formula	space group	system	theory	electron affinity [eV]
zinc-blende BePo(1 1 0) slab	-	6.2 Å thick film	TASK	3.21
β-BiCsS₂(0 0 1) slab	P2₁/c	10.8 Å thick film	DFT (r2SCAN)	2.40